DFT results

Crystal & Space group & Functional & Remark & Mixing enthalpy with respect to C2/m SrSb3 and C2/m SrAs3 [meV per atom] \\
\hline
SrSbAs2 & #12 & rev-vdW-DF2 & doubtful: it includes the strain energy of another functional's geometry & 10.76 \\